Within ωB97M-V//PBE0-D3(BJ), the gas-phase reaction SiH3(NEtMe) → SiH4 + MeN=CHMe (remark: not checked against measurements) is found to have an enthalpy of activation, ΔH‡, at T = 298 K for one step of 300.1 kJ/mol, a single-step Gibbs free energy barrier at 298 K and 1 bar of 301 kJ/mol, a single-step Gibbs free energy barrier at 500 K and 1 bar of 301 kJ/mol and a single-step Gibbs free energy barrier at 700 K and 1 bar of 301 kJ/mol.
the gas-phase reaction SiMe2(OMe)2 + HF → SiMeF(OMe)2 + CH4 was studied in ωB97M(2)//PBE0-D3(BJ) (remark: not checked against measurements; the barrier from the reactants' complex may be much higher), where its enthalpy of activation at 298 K (one step, relative to separated reactants) equals 134.6 kJ/mol.
the gas-phase reaction Pt(acac)2 → Pt(acac)(CH3) + CH3C(O)CHCO (acac: acetylacetonate) was studied in CCSD(T)//PBE0-D3(BJ) (remark: the same calculation in ωB97M-V missed its lab check on main-group barriers; the saddle lies below the separated products; a bond opens before this saddle, over an unknown barrier), where its ΔH‡ at 298 K for one step equals 186.3 kJ/mol.
Within ωB97M-V//PBE0-D3(BJ), the gas-phase reaction Si(iPr)(OMe)3 → SiH(OMe)3 + propene (remark: not checked against measurements) is found to have an enthalpy of activation, ΔH‡, at T = 298 K for one step of 344.8 kJ/mol, a single-step Gibbs free energy barrier at 298 K and 1 bar of 351 kJ/mol, a single-step Gibbs free energy barrier at 500 K and 1 bar of 354 kJ/mol and a single-step Gibbs free energy barrier at 700 K and 1 bar of 356 kJ/mol.
Within r2SCAN-D4//ωB97X-D3(BJ), the vapor-phase reaction between Ni(dmap)2 and a free H atom that yields Ni(CH<sub>3</sub>N(CH<sub>3</sub>)CHCH(CH<sub>3</sub>)O)(dmap) and H<sub>2</sub> (dmap: 1-dimethylamino-2-propoxide) (remark: the same calculation in ωB97M-V missed its lab check on activation energies; spin-contaminated) is found to have an activation enthalpy at 298 K relative to the separated reactants on the doublet surface of -6.3 kJ/mol.
the Ir(CO)<sub>4</sub> + CH<sub>4</sub> abstraction channel of the gas-phase IrH(CO)<sub>4</sub> + CH<sub>3</sub> reaction was studied in PBE0-D3(BJ)//ωB97X-D3(BJ) (remark: the same calculation in ωB97M-V missed its lab check on activation energies; strong spin-orbit coupling is left out), where its activation enthalpy at 298 K relative to the separated reactants on the doublet surface equals -4.1 kJ/mol.
Within r2SCAN-D4//ωB97X-D3(BJ) (ωB97X-V for some structures), the gas-phase reaction Ru(C6H6) + Si(OH)(NH2)3 → RuH(OSi(NH2)3)(C6H6) (second reactant: a molecular model of a silanol on nitride; surface modeled: silicon nitride) (remark: not checked against measurements; another of the model's groups binds in the highest saddle, which may lie too low) is found to have an activation enthalpy at 298 K relative to the separated reactants on the triplet surface of -39.3 kJ/mol.
Within PBE0-D3(BJ)//ωB97X-D3(BJ), the abstraction reaction TaI<sub>5</sub> + H → TaI<sub>4</sub> + HI in the gas phase (remark: the same calculation in ωB97M-V missed its lab check on activation energies; strong spin-orbit coupling is left out) is found to have an activation enthalpy at 298 K relative to the separated reactants on the doublet surface of -8.8 kJ/mol.
the gas-phase reaction Si(CH3)2(N(CH3)2)2 + HOSiH2OSiH2OH → Si(CH3)2(N(CH3)2)(OSiH2OSiH2OH) + HN(CH3)2 (second reactant: a molecular model of a pair of neighbouring silanols; surface modeled: silica) was studied in r2SCAN-D4//ωB97X-D3(BJ) (remark: not checked against measurements; a proton relay through the neighboring OH wasn't searched, and can be far lower; part of the path wasn't followed, so the barrier may be higher), where its singlet TS enthalpy relative to isolated reactants (T = 298 K) equals 18.8 kJ/mol.
the gas-phase reaction Al(NEt2)3 → AlH(NEt2)2 + EtN=CHMe was studied in CCSD(T)//PBE0-D3(BJ) (remark: not checked against measurements), where its enthalpy of activation, ΔH‡, at T = 298 K for one step equals 158.5 kJ/mol.
Within ωB97M(2)//PBE0-D3(BJ), the gas-phase reaction Ge(iPr)4 → GeH(iPr)3 + propene (remark: not checked against measurements) is found to have an enthalpy of activation, ΔH‡, at T = 298 K for one step of 385.5 kJ/mol.
Within r2SCAN-D4//ωB97X-D3(BJ), the gas-phase metathesis Si(CH<sub>3</sub>)<sub>3</sub>(N(CH<sub>3</sub>)<sub>2</sub>) + Zn(C<sub>2</sub>H<sub>5</sub>)<sub>2</sub> → Si(CH<sub>2</sub>CH<sub>3</sub>)(CH<sub>3</sub>)<sub>2</sub>(N(CH<sub>3</sub>)<sub>2</sub>) + Zn(C<sub>2</sub>H<sub>5</sub>)(CH<sub>3</sub>) (remark: not checked against measurements) is found to have a singlet TS enthalpy relative to isolated reactants (T = 298 K) of 145.4 kJ/mol.
the gas-phase reaction Zn(C2H5)(hfac) → ZnH(hfac) + C2H4 (hfac: hexafluoroacetylacetonate) was studied in CCSD(T)//PBE0-D3(BJ) (remark: the same calculation in ωB97M-V missed its lab check on main-group barriers), where its ΔH‡ at 298 K for one step equals 193.9 kJ/mol.
Within ωB97M-V//ωB97X-D3(BJ), the gas-phase abstraction WOF4 + CH3 → WOF3 + CH3F (remark: this method missed its lab check on activation energies; strong spin-orbit coupling is left out) is found to have an activation enthalpy at 298 K relative to the separated reactants on the doublet surface of 94.2 kJ/mol.
the gas-phase reaction ZrCl3(NEtMe) → ZrCl3(NHMe) + C2H4 was studied in CCSD(T)//PBE0-D3(BJ) (remark: not checked against measurements), where its enthalpy of activation, ΔH‡, at T = 298 K for one step equals 309.2 kJ/mol.
Within PW6B95-D3(BJ)//ωB97X-D3(BJ) (ωB97X-V for some structures), the gas-phase silylation MoOCl4 + SiH2Cl2 → MoO(SiHCl2)Cl3 + HCl (remark: not checked against measurements) is found to have a singlet TS enthalpy relative to isolated reactants (T = 298 K) of 121.8 kJ/mol.